gas-phase dissociation AcOtBu → tBu + OAc, parent molecule: tert-butyl acetate by ωB97M-V//ωB97X-D3(BJ) (remark: not checked against measurements) => bond cleavage energy at 0 K 3.80 eV
tetragonal (P42/nmc) ZrO2 with La on 6.25% of the cation sites, Ga on 6.25% of the cation sites and compensating vacancies on 3.12% of the O sites, stress-free, one quasi-random Zr28La2Ga2O62 cell by HSE06 on r2SCAN+rVV10 geometries (remark: not checked against measurements; the polar phase is strongly distorted) => highest occupied energy level vs. that of the polar Pca2_1 polymorph, aligned on the anions -0.16 eV, CBM position referenced to the CBM of the polar Pca21 phase, using anion alignment 0.28 eV
single Pt adatom on clean GaN(10-10) by rev-vdW-DF2 (remark: the same calculation in r2SCAN+rVV10 missed its lab check on metal adatoms) => adsorption energy relative to the free atom (negative = bound) -4.038 eV
amorphous In-Ga-Zn oxide (In:Ga:Zn = 5:1:6), In atom (bonded to 5 O; 3.71 Å from the defect) at interstitial H (charge -1; as a hydroxyl; nearest metals Zn at 2.5 Å, In at 2.6 Å, In at 2.6 Å, Ga at 2.7 Å and Zn at 2.9 Å) by r²SCAN (remark: such values missed their lab check, which had only other elements; a learned potential made the glass; it may ionize in a larger cell; metals trap two of the electrons, and in HSE06 such forms are almost never as stable as charge +1; the sign means little, as η is near 1) => ¹¹⁵In C_Q -158 MHz, electric-field-gradient (EFG) asymmetry η 0.90
dissociation of adsorbed CHC to adsorbed CH and C on the Ru(0001) surface with atomic iodine preadsorbed at a coverage of 5.9 nm⁻², slab area 1.02 × 10⁻¹⁴ cm² per cell by harmonic transition-state theory on r2SCAN+rVV10//rev-vdW-DF2 (remark: the same calculation in rev-vdW-DF2 missed its lab check on clean surfaces' barriers) => log10 k_fwd (s⁻¹) at 200 °C 0.6, log10 k_fwd (s⁻¹) at 300 °C 2.7, log10 k_fwd (s⁻¹) at 400 °C 4.2, log10 of the reverse rate constant in s⁻¹ at 300 °C, per site at unit coverages -0.8
the aqueous reaction H2O + Si(OH)(GeH3)3 → Si(OH)2(GeH3)2 + GeH4, undissociated molecules at 1 mol/L in pure water, no explicit solvent by PBE0-D3(BJ)/SMD//B3LYP-D4 (remark: checked against only a few measurements) => Gibbs free energy of reaction at 25 °C -68.1 kJ mol⁻¹
monoclinic HfO2 (P21/c), oxygen self-interstitial complexed with hydrogen at an interstitial site, minimum-energy configuration at every charge state by HSE06 (remark: not checked against measurements) => shift of the defect formation energy on -1.5% hydrostatic volume change, q = +1, Fermi level pinned at the valence band maximum 60 meV, shift of the defect formation energy on +1.5% hydrostatic volume change, q = +1, Fermi level pinned at the valence band maximum -79 meV, change in defect formation energy at -2% biaxial strain in the (001) plane for charge state +1, with the Fermi level at the VBM 102 meV, change in defect formation energy at +2% biaxial strain in the (001) plane for charge state +1, with the Fermi level at the VBM -104 meV, change in defect formation energy at -1% strain under uniaxial stress along [100], charge state +1, Fermi level at the VBM -26 meV, change in defect formation energy at +1% strain under uniaxial stress along [100], charge state +1, Fermi level at the VBM 22 meV
Pt(cyclo[CCHCHCHCH]) adsorbed on Si-terminated PtSi(011) (axes b < a < c) by r2SCAN+rVV10//rev-vdW-DF2 (remark: the same calculation in rev-vdW-DF2 missed its lab check) => energy of formation from Pt(s), CH4(g) and H2(g) 5.75 eV